Formula & System & Method & Remark & Resonant phonon-scattering frequency [THz] \\
\hline
β-carborundum & Ca substituting for C, charge +3, 1 unpaired electron, Ca relaxed off the site & HSE06 (partly with r2SCAN force constants) + T-matrix & not checked against measurements; the defect's scattering is probably a little low; a weak resonance can come from the cell's size; leaves out scattering by the defect's spin or reorientation; from a small supercell, whose images affect the defect strongly & 2.6 \\